Calculated properties

Calculations on BST50 (space group Fm-3m) with r2SCAN (remark: doubtful: the cell and its end members may not have kept one structure) yield an energy of mixing from SrTiO3 and BaTiO3 in the I4/mcm structure of 7.284 meV/atom.